Computed values

Q: What does HSE03 give for SnHfO4 (space group Cmmm) (fixed SnGeO4 cell)?
A: The calculated direct band gap is 4.514 eV.

Q: What does HSE06@PBE give for lithium hexafluoroarsenate(V) (space group R-3)?
A: The calculated direct band gap is 7.440 eV.